Calculated properties

Within r2SCAN-D4//ωB97X-D3(BJ), gas-phase GeH4 activation by PtCl2(CO)2 through oxidative addition to yield PtH(GeH3)Cl2(CO)2 (remark: the same calculation in ωB97M-V missed its lab check on transition metals' reaction enthalpies) is found to have an enthalpy of reaction at 298 K of 30.6 kJ mol⁻¹.
the reaction SiH3CH3* → CH3* + SiH3* on Si-terminated C54-TiSi2(111) precovered with 10.3 Cl per nm² (1.36 nm² cell) was studied in optB88-vdW//rev-vdW-DF2 (remark: the same calculation in rev-vdW-DF2 missed its lab check on clean surfaces' barriers; the surface itself rearranges; the layer rearranges into a lower form than its reference; the layer has a lower arrangement that the search missed; the barrier may be too high, as the path starts above the reactants' lowest state; counts from the reactant's rearranged layer; the top may be too high, as its layer is in a higher form than the reactant's; may include a further rebuilding of the surface), where its barrier height from the adsorbed reactant to the transition state equals 3.07 eV.
O-site C paired with Hf-site Si in monoclinic hafnium(IV) oxide (space group P21/c) (O site surrounded by 3 Hf atoms averaging 2.08 Å away, m_tot(q = +3) = 1 μB, m_tot(q = +2) = 0 μB) was studied in DD-r2SCAN (remark: it has rearranged away from the named sites; the host also self-traps holes; such values missed their lab check), where its classical (Franck-Condon) emission energy for radiative hole capture at charge +2 equals 1.65 eV and its vertical photoionization energy for hole emission from charge state +3 equals 4.62 eV.
Within HSE06 on r2SCAN+rVV10 geometries, charge-compensated Y-doped tetragonal HfO2 (P42/nmc) with Y on 6.25% of cation sites and vacancies on 1.56% of O sites (epitaxial constraint: polar phase (001), biaxial strain -2%, orientation of lowest energy for this phase, 1 SQS, Hf30Y2O63) (remark: not checked against measurements) is found to have an offset of the highest occupied level from that of the polar Pca2_1 film, aligned at the anions of -0.05 eV and a conduction-band offset relative to the polar Pca21 film (anion-aligned) of 1.03 eV.
Within r2SCAN, Ge on Si's site near the interface of SiO2 on Si0.75Ge0.25(110) strained to Si (1.1 Å into the amorphous SiO2 from interface 1, at a site bonded to 4 O) (remark: one site in one model; shallow levels aren't counted) is found to have a charge state stable throughout the band gap of Si0.75Ge0.25 of 0.00 e.
orthorhombic niobium boride Nb5B6 (space group Cmmm) (top surface (011), transport along [100], monocrystalline, completely diffuse boundary scattering, cell chosen with a < b) was studied in r2SCAN + a Boltzmann size-effect model (remark: not checked against measurements; its bulk resistivity comes from a calculation that missed its lab check), where its resistivity of a 5 nm wide square wire at 295 K equals 31.8 μΩ·cm, its resistivity of a 10 nm wide square wire at 295 K equals 21.2 μΩ·cm and its resistivity of a 20 nm wide square wire at 295 K equals 15.8 μΩ·cm.
A Si atom (in C4H12NSi; bonded to 2 H and N, and to Si of the surface) of the adsorbed product of the step Si-H* + SiH2(NEt2)2 → Si-SiH2(NEt2)* + HNEt2 on Si0.5Ge0.5(100)-(2×1), with one H on each dimer atom (coverage 0.82 per nm²) was studied in HSE06 ΔSCF on r2SCAN+rVV10 geometries (remark: its lab check passed, but had no case like this; one random arrangement of the alloy; the product may have lower forms), where its Si 2p3/2 BE (vs. E_vac of the adsorbate-free surface, one-point calibration to experiment) equals 104.91 eV and its XPS chemical shift of Si 2p3/2 from the substrate component equals 0.91 eV.
Within HSE06, Hf on Si's site next to Mg on Si's site in beta-Si3N4 (space group P63/m) (net spin 1 μB at charge +1 and 0 μB at charge 0, in a metastable form at charge 0) (remark: from an extrapolated curve; such barriers missed their lab check, and real ones can be far lower) is found to have a classical thermal barrier for hole capture from the 1D configuration-coordinate model, starting charge state 0 of 0.08 eV and a Marcus hole-capture barrier, q = 0 of 0.10 eV.
Within r2SCAN, N-site C paired with a N antisite on the O site in sinoite (disilicon dinitride oxide) (charge +2, C1 symmetry, atom: the defect's C, with 1 N and 2 Si as neighbours) is found to have an Einstein frequency along the stiffest axis (all other atoms fixed) of 1129 cm-1, a ν̃_E (intermediate-stiffness axis, all other atoms fixed) of 718 cm-1 and a lowest vibrational wavenumber from the single-atom partial Hessian (all other atoms frozen) of 504 cm-1.
TiAl (space group P4/mmm) (L10 structure, in uniaxial strain normal to (001), lateral lattice held) was studied in r2SCAN (remark: run without spin, though a magnetic state lies lower at the highest stress; past the first instability in r2SCAN), where its true stress in tension at 42% strain equals 28.3 GPa.
An ordered monolayer of the thiol C7H8S (R-SH → RS* + H*, R = benzyl, H* on a surface anion) on rutile SnO2, clean (110) surface was studied in r2SCAN+rVV10 on rev-vdW-DF2 geometries (remark: not checked against measurements; sensitive to the slab's thickness; a small difference, which magnifies errors), where its incremental reaction energy per added molecule (2.33 → 3.11 nm⁻², negative if exothermic) equals -2.0 eV and its incremental reaction energy per added molecule (3.11 → 4.66 nm⁻², negative if exothermic) equals -0.7 eV.
the product-complex minimum on the gas-phase potential energy surface for the protolysis MoH(O)2I + H2 → MoH2(O)2 + HI (S = 0) was studied in ωB97M-V//ωB97X-D3(BJ) (remark: not checked against measurements), where its H(298 K) − ΣH(free reactants, 298 K) equals 88.8 kJ mol⁻¹.
Within DD-r2SCAN, an As antisite on the Ga site paired with the H interstitial in gallium monoarsenide (GaAs) (net magnetization 1 μB (q = 0), 0 μB (q = -1)) (remark: one charge is never the lowest (negative U); such values missed their lab check) is found to have a vertical optical emission energy, conduction band to defect, charge 0 before capture of 0.17 eV, a vertical absorption energy for exciting an electron from the defect at charge -1 to the conduction band of 0.38 eV, a classical (Franck-Condon) emission energy for radiative hole capture at charge -1 of 0.97 eV and a vertical photoionization energy for hole emission from charge state 0 of 1.18 eV.
Within r2SCAN+rVV10, a Pca2_1 Hf0.5Zr0.5O2(001) ferroelectric capacitor with Si-terminated CoSi2(001) electrodes under short-circuit boundary conditions (8 cation planes thick, ordered alloy, fluorite-type CoSi2 strained to fit the film, abrupt single-domain model, polarization counted from cubic fluorite, with 1/2 O added for each outermost cation at its top interface, at the bottom electrode) (remark: this method missed its lab check; the electrode is strained by up to 5.1%; includes any change in the interface's bonding) is found to have a Δφ_Bn on switching P from pointing toward the electrode to pointing away from it of -0.23 eV and an effective screening length of the electrodes of -0.022 Å.
An O atom (bonded to 3 Ga; 3.06 Å from the defect) at an O vacancy (charge 0; the missing O was bonded to 3 Ga; nearest metals Ga at 1.5 Å, Ga at 1.7 Å, Ga at 2.4 Å, Ga at 3.1 Å and Ga at 3.4 Å) in amorphous GaZnO_x (Ga/Zn = 5/1) was studied in LAK on r2SCAN geometries (remark: such values missed their lab check; a learned potential made the glass), where its ¹⁷O quadrupolar coupling constant C_Q equals 6.63 MHz.
thermal ALD of Ru on Ru(10-15) from Ru(PhEt)(chd), then H2O (doses: 10 Pa for 2 s then 100 Pa for 10 s, with 5 s purges, PhEt: ethylbenzene, chd: 1,3-cyclohexadiene) was studied in a mean-field microkinetic model on RPBE//rev-vdW-DF2 (worse than guessing on published processes) (remark: this model missed its lab check; every site acts as a step edge in the model; the precursor already loosens a ligand as it lands; the model has no sink for the precursor's carbon, so any that stays limits growth; near this end, growth that counts as self-limited may still rise with the dose), where its lowest deposition temperature within the ALD window, scanned from 50 to 400 °C equals 300 °C.